Mn2V3O8 (C2/m)
functional: r2SCAN+rVV10
net spin moment: 0.00 μB per atom